compound & space group & system & functional & remark & defect formation enthalpy ΔH$_{f}$ [eV] \\
\hline
Ti3W5 & C2/m & neutral Ti-on-W antisite (next to 2 Ti and 6 W), 24-atom cell, Ti-rich & DFT-PBEsol & - & 0.07 \\
HfZrSbAs & P-3m1 & neutral As vacancy (next to 6 Hf), 32-atom cell, from the pure elements & DFT (r2SCAN) & - & 4.63 \\
WTlOBr$_{4}$ & #12 & neutral V$_{\mathrm{O}}$, 28-site supercell, all Δμ = 0 relative to the elemental phases & DFT (r2SCAN) & doubtful: it includes the strain energy of another functional's geometry & 5.52 \\
MnFeSi & #156 & neutral Si$_{\mathrm{Fe}}$ (next to 2 Mn and 6 Si), 36-site supercell, all Δμ = 0 relative to the elemental phases & r2SCAN+rVV10 & not the ground state; doubtful & 1.54 \\
Zr$_{2}$NiAsP & #194 & neutral Ni$_{\mathrm{As}}$, 30-site supercell, all Δμ = 0 relative to the elemental phases & DFT (r2SCAN) & - & 3.00 \\
FeIr$_{4}$Al$_{3}$ & #123 & neutral V$_{\mathrm{Fe}}$, 32-site supercell, all Δμ = 0 relative to the elemental phases & rVV10 & doubtful: it includes the strain energy of another functional's geometry & -0.25 \\
YFeSi & #129 & neutral V$_{\mathrm{Fe}}$, 24-site supercell, all Δμ = 0 relative to the elemental phases & r2SCAN+rVV10 & doubtful: it includes the strain energy of another functional's geometry & 0.90 \\
BaAlGe & #194 & neutral Ba$_{\mathrm{i}}$, 48-site supercell, all Δμ = 0 relative to the elemental phases & DFT-PBEsol & - & 1.47 \\
In$_{5}$Al$_{2}$As$_{6}$Sb & #8 & neutral In$_{\mathrm{Al}}$ (next to 4 As), 28-site supercell, all Δμ = 0 relative to the elemental phases & DFT (r2SCAN) & - & 0.40 \\
Na5NpO6 & C2/m & neutral O vacancy (site 2 of 2), 36-atom cell, from the pure elements & MACE-MPA-0+D3(BJ) (machine-learned potential) & - & 3.30 \\
V$_{5}$Co & #65 & neutral v$_{\mathrm{V}}$ (next to 4 Co and 4 V), supercell size: 36 atoms, chemical potential limit: Co-rich & DFT-PBEsol & - & 2.60 \\
Nb2Mn3Ir & P63/mmc & neutral Ir-on-Mn antisite, 36-atom cell, from the pure elements & r2SCAN+rVV10 & doubtful: it includes the strain energy of another functional's geometry & -0.73 \\
Sr$_{2}$NiSi$_{3}$ & #25 & neutral V$_{\mathrm{Si}}$ (next to 2 Ni and 1 Si), 24-site supercell, all Δμ = 0 relative to the elemental phases & MACE-MPA-0 (machine-learned potential) & - & 1.98 \\
Ca2Rh & I4/mcm & neutral Ca vacancy, 24-atom cell, Ca-rich & DFT-PBEsol & - & 2.09 \\
Sr2AgCuAs2 & P-6m2 & neutral As vacancy (next to 3 Cu), 24-atom cell, from the pure elements & DFT-PBEsol & - & 3.58 \\
Pt3In4 & R-3m & neutral Pt interstitial, 28-atom cell, In-rich & rev-vdW-DF2 & doubtful: it includes the strain energy of another functional's geometry & 1.16 \\